Formula; System; Method; Remark; Thermodynamic charge-state transition energy (-1/-2) from the valence band top of GaN [eV]; Ec − E(-1/-2), GaN [eV]; (-1/-2) charge transition level above the VBM of amorphous Si₃N₄ [eV]; Separation between the amorphous Si₃N₄ conduction-band edge and the -1/-2 trap level, EC − Et [eV]; Thermodynamic charge-state transition energy (-1/-3) from the valence band top of GaN [eV]; Ec − E(-1/-3), GaN [eV]
V_N near the Si₃N₄/GaN(11̄00) interface; GaN side of interface 2, d = 0.5 Å, NN = 3 Ga + 1 Si; HSE06 hybrid DFT; "one site in one model; one charge is only metastable; this method missed its lab check"; 4.22; -1.01; 3.20; 1.24; 4.14; -0.93